DFT results

Nb₃VO₈ (#65), -1% uniaxial strain along [010]
functional: HSE06
remark: not the ground state
computed bandgap energy: 0.00 eV

ScLuAl₂S₆ (#14)
functional: HSE06
computed bandgap energy: 1.94 eV

La₂IrAuSi₂ (#44), +3% uniaxial strain along [100]
functional: optB88-vdW
computed bandgap energy: 0.00 eV

thiospinel ZnCo₂S₄, +2.4% biaxial strain in the (110) plane, other dimensions held
functional: LDA
computed bandgap energy: 0.41 eV

NiBr₂, nanosheet, on the lattice of NiCl2
functional: HSE06
computed bandgap energy: 3.00 eV

tetragonal gamma-LiAlO₂, +1.6% biaxial strain in the (001) plane
functional: PBE0@PBE
computed bandgap energy: 7.08 eV

HfPtS₄ (#10)
functional: GW (G0W0 from PBE)
computed bandgap energy: 1.41 eV

hexagonal Li₃P, +1% biaxial strain in the (11-20) plane, other dimensions held
functional: HSE06
computed bandgap energy: 1.38 eV

zincblende InP, -1% uniaxial strain along [110]
functional: GW (G0W0 from LDA)
computed bandgap energy: 0.98 eV
expt.: unstrained InP (zinc blende, F-43m): band gap 1.34 eV (300 K)

O3-NaScO₂
functional: GGA-PBEsol
computed bandgap energy: 3.99 eV

In3SbAs2 (P3m1)
functional: GGA-PBE
computed bandgap energy: 0.00 eV

cubic GaAs
functional: PBE0
computed bandgap energy: 1.45 eV
expt.: band gap 1.42 eV (zincblende, 298 K)